We ran ωB97X-D3(BJ) on gaseous Co(CO)2(NO)(SMe2)⁺ (doublet, cation of: dicarbonyl(dimethyl sulfide)(nitrosyl)cobalt) and found that its maximum bond angle θ(C-Co-N) is 113 °, its smallest ∠(C–Co–S) is 102 °, its maximum bond angle θ(C-Co-S) is 104 ° and its angle N-Co-S is 132 °.